Computed values

VO(PO4) in P4/n by r²SCAN+rVV10 → net moment 0.00 μB/atom
ordered GeSe₀.₅S₀.₅ in Pmc2₁ by r²SCAN+D4 → net moment 0.00 μB/atom